Simulation summary

Hf2Ta3WC6 [Cm], +1% biaxial strain in the (001) plane by PBE -> distance from Hf to its farthest first-shell neighbor 2.340 Å, strain component in the direction normal to (001) -0.653 %
HfNb5N6 [C2/m], -1.5% uniaxial strain along [100] by PBE -> distance from Hf to its farthest first-shell neighbor 2.220 Å, average lateral strain 0.507 %